Simulation summary

## Ca-Zn compound CaZn$_2$ (space group Imma), at 1 GPa
LDA results
DOS near E$_F$ (about ±0.2 eV): 0.491 states/eV per atom

## Fe2PdNiB2 (space group Fmm2)
revPBE results
DOS near E$_F$ (about ±0.2 eV): 0.684 states/eV per atom
spin polarization ratio near the Fermi energy: -30.94 %
largest local spin magnetic moment μ$_{spin}$: 2.167 Bohr magnetons

## tantalum molybdenum carbide Ta$_4$MoC$_5$ (space group R$\bar{3}$m)
LDA results
DOS near E$_F$ (about ±0.2 eV): 0.361 states/eV per atom

## β-niobium subnitride
r²SCAN results
DOS near E$_F$ (about ±0.2 eV): 0.365 states/eV per atom